Calculated properties

Within the RPA on the bulk modulus (on r2SCAN's orbitals), ScNiCuGa in F4̄3m is found to have a bulk modulus by the RPA of 129 GPa.
Ti₅MoC₂N₄ in P3̄m1 was studied in the RPA on the bulk modulus (on r2SCAN's orbitals), where its bulk modulus by the RPA equals 291 GPa.